BeH6IrK (space group P312)
functional: r2SCAN
3p-projected electron count per K site in the occupied bands: 6.0
centroid of the occupied K 3p PDOS (E_VBM = 0): -13.36 eV
5d-projected electron count per Ir site in the occupied bands: 8.0
centroid of the occupied Ir 5d PDOS (E_VBM = 0): -2.08 eV
1s-projected electron count per H site in the occupied bands: 1.1
centroid of the occupied H 1s PDOS (E_VBM = 0): -3.53 eV

Bi3Br2LiO4 (space group Amm2)
functional: r2SCAN
6s-projected electron count per Bi site in the occupied bands: 1.7
centroid of the occupied Bi 6s PDOS (E_VBM = 0): -8.30 eV
6p-projected electron count per Bi site in the occupied bands: 1.4
centroid of the occupied Bi 6p PDOS (E_VBM = 0): -3.30 eV
2p-projected electron count per O site in the occupied bands: 5.0
centroid of the occupied O 2p PDOS (E_VBM = 0): -2.47 eV

Au7MgSr2 (space group P-4m2)
functional: r2SCAN
5d-projected electron count per Au site in the occupied bands: 9.8
gold 5d band centre (filled states only, Fermi level at zero): -4.49 eV

CuRhZn2 (space group Fm-3m)
functional: r2SCAN
4d-projected electron count per Rh site in the occupied bands: 8.9
rhodium 4d band centre (filled states only, Fermi level at zero): -2.53 eV
3d-projected electron count per Cu site in the occupied bands: 9.8
copper 3d band centre (filled states only, Fermi level at zero): -3.35 eV
3d-projected electron count per Zn site in the occupied bands: 10
zinc 3d band centre (filled states only, Fermi level at zero): -7.53 eV

ScMgInSn (space group Pmmm)
functional: r2SCAN
5s-projected electron count per Sn site in the occupied bands: 1.5
tin 5s band centre (filled states only, Fermi level at zero): -7.79 eV
5p-projected electron count per Sn site in the occupied bands: 3.2
tin 5p band centre (filled states only, Fermi level at zero): -3.19 eV

Au3LaSn (space group Cmcm)
functional: r2SCAN
5s-projected electron count per Sn site in the occupied bands: 1.7
tin 5s band centre (filled states only, Fermi level at zero): -6.96 eV
5p-projected electron count per Sn site in the occupied bands: 2.7
tin 5p band centre (filled states only, Fermi level at zero): -3.46 eV

Ni5RuGa6 (space group Cmmm)
functional: r2SCAN
4p-projected electron count per Ga site in the occupied bands: 2.3
gallium 4p band centre (filled states only, Fermi level at zero): -4.78 eV

C20H24N2 (space group P-1)
functional: r2SCAN+rVV10
2p-projected electron count per C site in the occupied bands: 2.9
centroid of the occupied C 2p PDOS (E_VBM = 0): -4.74 eV
1s-projected electron count per H site in the occupied bands: 0.7
centroid of the occupied H 1s PDOS (E_VBM = 0): -5.05 eV
2p-projected electron count per N site in the occupied bands: 3.5
centroid of the occupied N 2p PDOS (E_VBM = 0): -3.76 eV

AsMnZr (space group Pnma)
functional: r2SCAN
4p-projected electron count per As site in the occupied bands: 3.8
arsenic 4p band centre (filled states only, Fermi level at zero): -4.68 eV

GeIr2La (space group I41/amd)
functional: r2SCAN
5d-projected electron count per La site in the occupied bands: 2.1
lanthanum 5d band centre (filled states only, Fermi level at zero): -2.90 eV
4f-projected electron count per La site in the occupied bands: 0.2
lanthanum 4f band centre (filled states only, Fermi level at zero): -2.00 eV
5d-projected electron count per Ir site in the occupied bands: 8.0
iridium 5d band centre (filled states only, Fermi level at zero): -2.85 eV

C14H10N4O4 (space group P-1)
functional: r2SCAN+rVV10
2p-projected electron count per N site in the occupied bands: 3.5
centroid of the occupied N 2p PDOS (E_VBM = 0): -3.65 eV

AsInNa2Te4 (space group P2/m)
functional: r2SCAN+rVV10
5s-projected electron count per In site in the occupied bands: 1.1
centroid of the occupied In 5s PDOS (E_VBM = 0): -5.69 eV
5p-projected electron count per In site in the occupied bands: 1.8
centroid of the occupied In 5p PDOS (E_VBM = 0): -4.73 eV
4s-projected electron count per As site in the occupied bands: 2.0
centroid of the occupied As 4s PDOS (E_VBM = 0): -10.08 eV

SrMg5Si3 (space group Cmcm)
functional: r2SCAN
3p-projected electron count per Si site in the occupied bands: 4.5
silicon 3p band centre (filled states only, Fermi level at zero): -2.22 eV

Mn3NiTa2 (space group R-3m)
functional: r2SCAN
5d-projected electron count per Ta site in the occupied bands: 4.2
tantalum 5d band centre (filled states only, Fermi level at zero): -2.25 eV
3d-projected electron count per Mn site in the occupied bands: 5.7
manganese 3d band centre (filled states only, Fermi level at zero): -2.86 eV
3d-projected electron count per Ni site in the occupied bands: 8.8
nickel 3d band centre (filled states only, Fermi level at zero): -2.44 eV

Cr2K3LiO8 (space group P-3m1)
functional: r2SCAN
3p-projected electron count per K site in the occupied bands: 6.0
centroid of the occupied K 3p PDOS (E_VBM = 0): -10.94 eV
3d-projected electron count per Cr site in the occupied bands: 3.9
centroid of the occupied Cr 3d PDOS (E_VBM = 0): -3.39 eV
2p-projected electron count per O site in the occupied bands: 4.8
centroid of the occupied O 2p PDOS (E_VBM = 0): -1.78 eV

Cu2InMg8 (space group C2/m)
functional: r2SCAN
3d-projected electron count per Cu site in the occupied bands: 9.9
copper 3d band centre (filled states only, Fermi level at zero): -3.43 eV
5s-projected electron count per In site in the occupied bands: 1.7
indium 5s band centre (filled states only, Fermi level at zero): -5.69 eV
5p-projected electron count per In site in the occupied bands: 3.7
indium 5p band centre (filled states only, Fermi level at zero): -2.44 eV

Ba3InPt8 (space group R3m)
functional: r2SCAN
5p-projected electron count per Ba site in the occupied bands: 5.9
barium 5p band centre (filled states only, Fermi level at zero): -13.27 eV
5d-projected electron count per Pt site in the occupied bands: 9.1
platinum 5d band centre (filled states only, Fermi level at zero): -2.98 eV
5s-projected electron count per In site in the occupied bands: 1.6
indium 5s band centre (filled states only, Fermi level at zero): -4.78 eV

MnNi9Ge2 (space group P4/mmm)
functional: r2SCAN
3d-projected electron count per Mn site in the occupied bands: 5.7
manganese 3d band centre (filled states only, Fermi level at zero): -2.65 eV
3d-projected electron count per Ni site in the occupied bands: 8.8
nickel 3d band centre (filled states only, Fermi level at zero): -2.13 eV
4s-projected electron count per Ge site in the occupied bands: 1.5
germanium 4s band centre (filled states only, Fermi level at zero): -9.84 eV

In2Po5 (space group C2/m)
functional: r2SCAN+rVV10
5s-projected electron count per In site in the occupied bands: 1.2
centroid of the occupied In 5s PDOS (E_VBM = 0): -5.40 eV
5p-projected electron count per In site in the occupied bands: 1.7
centroid of the occupied In 5p PDOS (E_VBM = 0): -4.14 eV
6p-projected electron count per Po site in the occupied bands: 4.1
centroid of the occupied Po 6p PDOS (E_VBM = 0): -2.24 eV

Ba4Mg3Zn (space group P4/mmm)
functional: r2SCAN
5p-projected electron count per Ba site in the occupied bands: 6.0
barium 5p band centre (filled states only, Fermi level at zero): -14.21 eV
3d-projected electron count per Zn site in the occupied bands: 10
zinc 3d band centre (filled states only, Fermi level at zero): -7.15 eV

MgRh2Y (space group P4/mmm)
functional: r2SCAN
4d-projected electron count per Y site in the occupied bands: 2.1
yttrium 4d band centre (filled states only, Fermi level at zero): -2.29 eV
4d-projected electron count per Rh site in the occupied bands: 8.6
rhodium 4d band centre (filled states only, Fermi level at zero): -2.02 eV

CCa2Ge2Ir2 (space group C2/m)
functional: r2SCAN
5d-projected electron count per Ir site in the occupied bands: 7.8
iridium 5d band centre (filled states only, Fermi level at zero): -3.87 eV
4s-projected electron count per Ge site in the occupied bands: 1.6
germanium 4s band centre (filled states only, Fermi level at zero): -9.18 eV
4p-projected electron count per Ge site in the occupied bands: 3.2
germanium 4p band centre (filled states only, Fermi level at zero): -3.55 eV

Yb3Cu4Si4 (space group Immm)
functional: r2SCAN
3p-projected electron count per Si site in the occupied bands: 3.1
silicon 3p band centre (filled states only, Fermi level at zero): -2.78 eV

AlCu6Ga (space group Pmm2)
functional: r2SCAN
3d-projected electron count per Cu site in the occupied bands: 9.7
copper 3d band centre (filled states only, Fermi level at zero): -3.47 eV
4s-projected electron count per Ga site in the occupied bands: 1.3
gallium 4s band centre (filled states only, Fermi level at zero): -7.32 eV
4p-projected electron count per Ga site in the occupied bands: 2.9
gallium 4p band centre (filled states only, Fermi level at zero): -4.04 eV

Co9Ge4Y (space group I4/mcm)
functional: r2SCAN
4d-projected electron count per Y site in the occupied bands: 2.1
yttrium 4d band centre (filled states only, Fermi level at zero): -2.77 eV
3d-projected electron count per Co site in the occupied bands: 7.9
cobalt 3d band centre (filled states only, Fermi level at zero): -2.36 eV
4s-projected electron count per Ge site in the occupied bands: 1.4
germanium 4s band centre (filled states only, Fermi level at zero): -9.75 eV

C14H14CuIN2O2 (space group Pc)
functional: r2SCAN+rVV10
2p-projected electron count per C site in the occupied bands: 2.5
centroid of the occupied C 2p PDOS (E_VBM = 0): -6.23 eV
2p-projected electron count per O site in the occupied bands: 4.5
centroid of the occupied O 2p PDOS (E_VBM = 0): -4.90 eV
5p-projected electron count per I site in the occupied bands: 5.6
centroid of the occupied I 5p PDOS (E_VBM = 0): -2.36 eV

In2La2Pd3Pt (space group P3m1)
functional: r2SCAN
5d-projected electron count per La site in the occupied bands: 2.1
lanthanum 5d band centre (filled states only, Fermi level at zero): -2.57 eV
4f-projected electron count per La site in the occupied bands: 0.2
lanthanum 4f band centre (filled states only, Fermi level at zero): -2.37 eV
4d-projected electron count per Pd site in the occupied bands: 9.3
palladium 4d band centre (filled states only, Fermi level at zero): -3.11 eV

AgRbTe (space group Pmma)
functional: r2SCAN+rVV10
5p-projected electron count per Te site in the occupied bands: 5.0
centroid of the occupied Te 5p PDOS (E_VBM = 0): -1.60 eV

AgBr6RbRu (space group C2)
functional: r2SCAN+rVV10
4p-projected electron count per Br site in the occupied bands: 5.4
centroid of the occupied Br 4p PDOS (E_VBM = 0): -2.48 eV

C12H13ClO4 (space group P-1)
functional: r2SCAN+rVV10
3p-projected electron count per Cl site in the occupied bands: 5.1
centroid of the occupied Cl 3p PDOS (E_VBM = 0): -3.24 eV

Co3Ga16 (space group Ccce)
functional: r2SCAN
3d-projected electron count per Co site in the occupied bands: 8.0
cobalt 3d band centre (filled states only, Fermi level at zero): -1.96 eV
4s-projected electron count per Ga site in the occupied bands: 1.1
gallium 4s band centre (filled states only, Fermi level at zero): -6.54 eV
4p-projected electron count per Ga site in the occupied bands: 2.0
gallium 4p band centre (filled states only, Fermi level at zero): -4.41 eV

Fe2PdTa (space group P4/mmm)
functional: r2SCAN
5d-projected electron count per Ta site in the occupied bands: 4.0
tantalum 5d band centre (filled states only, Fermi level at zero): -3.23 eV
3d-projected electron count per Fe site in the occupied bands: 6.8
iron 3d band centre (filled states only, Fermi level at zero): -2.46 eV
4d-projected electron count per Pd site in the occupied bands: 9.2
palladium 4d band centre (filled states only, Fermi level at zero): -4.41 eV